Calculated properties

When Al2AsP (P-4m2) is calculated with r²SCAN, the strongest IR peak position is 417 cm-1, the integrated intensity of the strongest infrared absorption band is 968 km/mol, the infrared intensity sum is 1741 km/mol and the highest polar longitudinal optical phonon frequency is 462 cm-1.
When Hf3GeO8 (P-43m) is calculated with r²SCAN, the strongest IR peak position is 540 cm-1, the integrated intensity of the strongest infrared absorption band is 4106 km/mol, the infrared intensity sum is 11063 km/mol and the highest polar longitudinal optical phonon frequency is 771 cm-1.
We ran r²SCAN on beta-Li3TaO4 and found that its strongest IR peak position is 278 cm-1, its integrated intensity of the strongest infrared absorption band is 852 km/mol, its infrared intensity sum is 6102 km/mol and its highest polar longitudinal optical phonon frequency is 831 cm-1.
We ran r²SCAN on K2ZnGe2O6 (C2221) and found that its strongest IR peak position is 698 cm-1, its integrated intensity of the strongest infrared absorption band is 804 km/mol, its infrared intensity sum is 4921 km/mol and its highest polar longitudinal optical phonon frequency is 870 cm-1.
When perovskite SrHfS3 (Pnma) is calculated with r²SCAN, the strongest IR peak position is 159 cm-1, the integrated intensity of the strongest infrared absorption band is 1033 km/mol, the infrared intensity sum is 2599 km/mol and the highest polar longitudinal optical phonon frequency is 366 cm-1.
We ran r²SCAN on In5S5Br (Pmn21) and found that its strongest IR peak position is 219 cm-1, its integrated intensity of the strongest infrared absorption band is 904 km/mol, its infrared intensity sum is 4415 km/mol and its highest polar longitudinal optical phonon frequency is 332 cm-1.
When InSnMoO6 (P42nm) is calculated with r²SCAN+U and HSE06, the strongest IR peak position is 385 cm-1, the integrated intensity of the strongest infrared absorption band is 3377 km/mol, the infrared intensity sum is 11411 km/mol and the highest polar longitudinal optical phonon frequency is 770 cm-1.
When CuNb2O6 (P-1) is calculated with r²SCAN and HSE06, the strongest IR peak position is 514 cm-1, the integrated intensity of the strongest infrared absorption band is 3021 km/mol, the infrared intensity sum is 11133 km/mol and the highest polar longitudinal optical phonon frequency is 932 cm-1.
When Gd3(SeO3)4F (P63mc) is calculated with r²SCAN and HSE06, the strongest IR peak position is 687 cm-1, the integrated intensity of the strongest infrared absorption band is 3113 km/mol, the infrared intensity sum is 10865 km/mol and the highest polar longitudinal optical phonon frequency is 882 cm-1.
When 3R-AgInO2 is calculated with r²SCAN, the strongest IR peak position is 364 cm-1, the integrated intensity of the strongest infrared absorption band is 1178 km/mol, the infrared intensity sum is 1960 km/mol and the highest polar longitudinal optical phonon frequency is 641 cm-1.
We ran r²SCAN+U+rVV10 and HSE06 on CH2CoO3 (R-3) and found that its strongest IR peak position is 1597 cm-1, its integrated intensity of the strongest infrared absorption band is 904 km/mol, its infrared intensity sum is 3524 km/mol and its highest polar longitudinal optical phonon frequency is 3644 cm-1.
We ran r²SCAN and HSE06 on CuTi2O5 (C2/c) and found that its strongest IR peak position is 428 cm-1, its integrated intensity of the strongest infrared absorption band is 2133 km/mol, its infrared intensity sum is 12695 km/mol and its highest polar longitudinal optical phonon frequency is 933 cm-1.
When Ca4Ti3SnSi4O20 (P-1) is calculated with r²SCAN, the strongest IR peak position is 844 cm-1, the integrated intensity of the strongest infrared absorption band is 4254 km/mol, the infrared intensity sum is 37642 km/mol and the highest polar longitudinal optical phonon frequency is 1014 cm-1.
When Ta9NbO25 (I-4) is calculated with r²SCAN, the strongest IR peak position is 524 cm-1, the integrated intensity of the strongest infrared absorption band is 10848 km/mol, the infrared intensity sum is 69073 km/mol and the highest polar longitudinal optical phonon frequency is 1012 cm-1.
We ran r²SCAN+U and HSE06 on SrMn2F6 (P-31m) and found that its strongest IR peak position is 315 cm-1, its integrated intensity of the strongest infrared absorption band is 1182 km/mol, its infrared intensity sum is 2058 km/mol and its highest polar longitudinal optical phonon frequency is 464 cm-1.
We ran r²SCAN on Y2O2Se (P63/mmc) and found that its strongest IR peak position is 360 cm-1, its integrated intensity of the strongest infrared absorption band is 2137 km/mol, its infrared intensity sum is 3785 km/mol and its highest polar longitudinal optical phonon frequency is 566 cm-1.